First-principles data

ilmenite-type MnGeO$_3$, ion: Li, by: interstitial, directions: 1 by a learned potential (on structures that it relaxed and DFT didn't) → MLFF-predicted migration energy E$_m$ of Li_i along the easiest route 2.33 eV